When the (100) facet of tetragonal francium magnesium fluoride (Fr2MgF4) in I4/mmm (6.3 Å film) is calculated with HISS, the E_vac − E_CBM is 1.4 eV.

When the (001) facet of monoclinic ScSbO4 in P21/c (10.5 Å film) is calculated with r²SCAN, the E_vac − E_CBM is 4.4 eV.